1. AuCu$_{2}$Pd$_{5}$ (I4/mmm, No. 139): r2SCAN unit-cell parameter a 5.446 Å, unit cell dimension c 7.804 Å